Simulation summary

We ran DFT (r2SCAN) on Ge3SSe2 (Immm) and found that its E_form is -0.13 eV per atom.
When Ga2Al2N3P (Pmm2) is calculated with MS2, the E_form is -0.75 eV per atom.
We ran DFT (PBE) on AgInB4C4 (P2/m) and found that its E_form is 0.27 eV per atom.
When In4Al2B2Sb3As5 (C2) is calculated with DFT (LDA), the E_form is 0.01 eV per atom.
When GaInAs2 (P3m1) is calculated with DFT (LDA), the E_form is -0.22 eV per atom.
When ScGa2AlO6 (R-3) (R-3 configuration, 100% heteroatomic pairs) is calculated with SevenNet-0 (machine-learned potential), the E_form is -2.54 eV per atom.
We ran DFT (r2SCAN) on Ta3MoVC5 (R3m) (remark: doubtful: it includes the strain energy of another functional's geometry) and found that its E_form is -0.51 eV per atom.
We ran DFT (PBE) on Li5InP (P4/mmm) and found that its E_form is -0.42 eV per atom.
In the lab, Mo2B (I4/mcm) shows a formation enthalpy of -106.8 kJ/mol (tetragonal). We ran SevenNet-l3i5 (machine-learned potential) on tetragonal Mo2B and found that its E_form is -0.35 eV per atom.
When Cr2Tl (I4/mmm) is calculated with DFT (PBE), the E_form is 0.62 eV per atom.
We ran revPBE on Sc2PBr3 (P4/mmm) and found that its E_form is -1.24 eV per atom.
When a free-standing 2D crystal of CuSnO2 is calculated with DFT (PBEsol), the E_form is -0.86 eV per atom.
When Sn3Si3C4Ge2 (Cm) is calculated with DFT (PBE) (remark: doubtful: it includes the strain energy of another functional's geometry), the E_form is 0.54 eV per atom.
We ran SevenNet-l3i5 (machine-learned potential) on WSTe (R3m) (remark: doubtful: it includes the strain energy of another functional's geometry) and found that its E_form is -0.36 eV per atom.
When Al2SeS (P-6m2) is calculated with revPBE+D3(BJ), the E_form is -0.75 eV per atom.
When Ba3HfZrSnO9 (Amm2) is calculated with MACE-MPA-0 (machine-learned potential), the E_form is -3.08 eV per atom.